DFT results

| Compound | Space group | Theory | Electron effective mass [mₑ] |
|---|---|---|---|
| cubic caesium potassium antimonide | - | r2SCAN+rVV10 | 0.31 |
| cubic SnCoHfLi | F$\bar{4}$3m | r2SCAN | 1.90 |
| rhombohedral AlNa$_2$RbH$_6$ | R3 | r2SCAN | 0.52 |
| triclinic RuHg$_2$Br$_8$ | P$\bar{1}$ | r2SCAN+rVV10 | 3.80 |
| Bi2ZnF12 | P-1 | r2SCAN+rVV10 | 0.83 |
| tetragonal Li$_2$PtF$_6$ (lithium hexafluoroplatinate(IV)) | P4$_2$/mnm | r2SCAN | 2.50 |
| rhombohedral Co$_3$NiNa$_3$O$_8$ | R$\bar{3}$m | r2SCAN+U | 1.40 |
| monoclinic C$_7$H$_{12}$N$_4$O$_5$ | P2$_1$ | r2SCAN+rVV10 | 39.00 |
| triclinic RbH$_2$ICl$_8$ | P$\bar{1}$ | r2SCAN+rVV10 | 4.00 |
| monoclinic TmPm$_2$K$_3$Se$_6$ | C2/m | r2SCAN+rVV10 | 0.53 |
| monoclinic ThBaK$_2$S$_4$ | P2/m | r2SCAN+rVV10 | 0.80 |
| CrTiO4 | C2/m | r2SCAN+U | 4.50 |
| tetragonal Ni$_2$CdF$_6$ | P4$_2$/mnm | r2SCAN+U | 0.50 |
| trigonal SnNaSbTe$_3$ | P3m1 | r2SCAN+rVV10 | 0.21 |
| triclinic RbSbS$_2$ | P$\bar{1}$ | r2SCAN+rVV10 | 0.83 |
| orthorhombic Al$_3$PmSrO$_7$ | Cmm2 | r2SCAN | 0.49 |
| monoclinic C$_{14}$H$_{12}$O$_{10}$Pb$_2$S$_2$ | P2$_1$/c | r2SCAN+rVV10 | 6.20 |
| monoclinic Ti$_2$Sc$_2$O$_7$ | C2/m | r2SCAN | 4.50 |
| BaHo2CoO5 | No. 62 | r2SCAN+U | 5.50 |
| tetragonal ordered Ba$_{0.5}$Sr$_{0.5}$HfO$_3$ | I$\bar{4}$2m | r2SCAN | 0.62 |
| MgCd(NO2)4·2H2O | C2/c | r2SCAN | 12.00 |
| orthorhombic ordered Rb$_{0.5}$Li$_{0.5}$HoO$_2$ | Cmcm | r2SCAN | 0.73 |
| TlHgVO5 | C2/c | r2SCAN | 0.84 |
| triclinic C$_{13}$H$_{17}$NO$_3$S$_3$ | P$\bar{1}$ | r2SCAN+rVV10 | 2.10 |
| triclinic AlGaZnTe$_2$Se$_2$ | P1 | r2SCAN+rVV10 | 0.49 |
| apatite-type V$_3$Pb$_5$O$_{12}$Cl | - | r2SCAN | 3.90 |
| rhombohedral CrInF$_6$ | R$\bar{3}$ | r2SCAN+U | 1.90 |
| monoclinic Ga$_2$Te$_2$S | Cc | r2SCAN+rVV10 | 0.46 |
| orthorhombic MnPbBaSe$_3$ | Cmcm | r2SCAN+rVV10 | 0.70 |
| triclinic FeNaCl$_{14}$ | P1 | r2SCAN+rVV10 | 13.00 |
| tetragonal Ca$_2$BaSbAs | P4mm | r2SCAN+rVV10 | 0.53 |
| CaRhF6 | P312 | r2SCAN | 31.00 |